DFT results

With r2SCAN on HSE06 geometries, we obtain for the F_C defect in 4H-silicon carbide (4H polytype, charge 0, spin 1/2, on the quasi-cubic site of C, about Cs symmetry) a N↑ − N↓ summed over all C atoms of 0.27 electrons, a N↑ − N↓ summed over all F atoms of 0.02 electrons and a N↑ − N↓ summed over all Si atoms of 0.71 electrons.